Simulation summary

- CoHf2Ni3Si4 (C222), -3% [100] uniaxial strain, lateral dimensions fixed: DFT-PBEsol (remark: doubtful) strain-induced change in total energy 12.32 meV atom⁻¹
- CuMg (Pm-3m), +1.5% shear strain between [001] and [110]: EAM (force field) strain-induced change in total energy 0.524 meV atom⁻¹, shear component of the stress tensor 0.652 GPa
- Cs2GeI6 (Fm-3m), -3.6% [110] uniaxial strain: DFT-PBE strain-induced change in total energy 1.909 meV atom⁻¹, axial stress under uniaxial loading (tensile positive) -0.431 GPa
- breithauptite (NiSb) (P63/mmc), ε_biax = +2% in the (0001) plane, all other strains zero: PET-MAD-S 1.6 (machine-learned potential) strain-induced change in total energy 10.18 meV atom⁻¹, average in-plane stress (tensile positive) 4.585 GPa
- GeSi2Sn (Cm), +0.5% [100] uniaxial strain: MACE-MPA-0 (machine-learned potential) strain-induced change in total energy 0.117 meV atom⁻¹, axial stress under uniaxial loading (tensile positive) 0.310 GPa
- Pd2Se3Te (P21), ε_biax = -2.25% in the (010) plane, all other strains zero: MACE-MPA-0 (machine-learned potential) strain-induced change in total energy 10.64 meV atom⁻¹, average in-plane stress (tensile positive) -3.852 GPa
- AgAuS (Fddd), ε_biax = +2.4% in the (001) plane, all other strains zero: PET-OMat-S (machine-learned potential) strain-induced change in total energy 8.335 meV atom⁻¹, average in-plane stress (tensile positive) 2.421 GPa
- 3R-MoSe2 (R3m), +0.5% biaxial strain in the (0001) plane: rev-vdW-DF2 strain-induced change in total energy 0.590 meV atom⁻¹, average in-plane stress (tensile positive) 1.030 GPa
- Li2NbO6Ta (R-3), -2% biaxial strain parallel to (10-10): DFT-PBE strain-induced change in total energy 9.098 meV atom⁻¹, average in-plane stress (tensile positive) -6.468 GPa
- InSb-I, -0.8% [111] uniaxial strain: RPBE strain-induced change in total energy 0.431 meV atom⁻¹, axial stress under uniaxial loading (tensile positive) -0.447 GPa
- AsGa4P2Sb (I-4), -0.8% biaxial strain parallel to (110): PET-MAD-S 1.6+D3(BJ) (machine-learned potential) strain-induced change in total energy 1.198 meV atom⁻¹, average in-plane stress (tensile positive) -1.147 GPa
- Hf2N5Ti3 (C2/m), +2% biaxial strain parallel to (001): DFT-r2SCAN (remark: doubtful) strain-induced change in total energy 13.79 meV atom⁻¹
- BC2N (Pmm2), +4.5% uniaxial strain along [010]: DFT-PBE strain-induced change in total energy 28.90 meV atom⁻¹, axial stress under uniaxial loading (tensile positive) 33.31 GPa
- NiPd2PtSi4 (Pm), +0.75% [010] uniaxial strain: MACE-MPA-0 (machine-learned potential) strain-induced change in total energy 0.193 meV atom⁻¹, axial stress under uniaxial loading (tensile positive) 0.587 GPa
- Cd2MgS4Zn (P3m1), -3.6% [11-20] uniaxial strain: DFT-PBEsol strain-induced change in total energy 5.692 meV atom⁻¹, axial stress under uniaxial loading (tensile positive) -2.145 GPa
- Sn2SSe (R-3m), -3% biaxial strain in the (10-10) plane: DFT-PBE strain-induced change in total energy 12.52 meV atom⁻¹, average in-plane stress (tensile positive) -2.470 GPa
- MoO9W2 (Cmmm), +2.4% biaxial strain parallel to (001): PET-OMat-S (machine-learned potential) strain-induced change in total energy 22.69 meV atom⁻¹, average in-plane stress (tensile positive) 9.322 GPa
- α-GaN, +2% [0001] uniaxial strain, lateral dimensions fixed: Stillinger-Weber (force field) strain-induced change in total energy 5.250 meV atom⁻¹, axial stress under uniaxial loading (tensile positive) 7.286 GPa
- Ga6S3Se2Te, two-dimensional crystal, +1.6% uniaxial strain along the shortest lattice vector: PET-OMat-S (machine-learned potential) strain-induced change in total energy 1.609 meV atom⁻¹, 2D uniaxial stress σ (positive in tension) 1.012 N/m
- cuprite (Cu2O), -1.2% biaxial strain parallel to (111): PET-OMAD-S (machine-learned potential) strain-induced change in total energy -0.576 meV atom⁻¹, average in-plane stress (tensile positive) 0.171 GPa
- AuInS3 (Cc), ε_biax = +1.5% in the (001) plane, all other strains zero: PET-OMAD-S (machine-learned potential) strain-induced change in total energy 1.626 meV atom⁻¹, average in-plane stress (tensile positive) 0.732 GPa
- ideal β-cristobalite GeO2 (Fd-3m), -1% biaxial strain parallel to (110): rigid-ion Morse (force field) strain-induced change in total energy 2.255 meV atom⁻¹, average in-plane stress (tensile positive) -1.724 GPa
- In4PSb3 (Cm), +1.6% biaxial strain in the (010) plane: PET-OMAD-S+D3(BJ) (machine-learned potential) strain-induced change in total energy 4.268 meV atom⁻¹, average in-plane stress (tensile positive) 1.385 GPa
- Mn2Nb2ScTa (Imm2), -3% biaxial strain parallel to (001): SevenNet-0 (machine-learned potential) strain-induced change in total energy 11.58 meV atom⁻¹, average in-plane stress (tensile positive) -3.617 GPa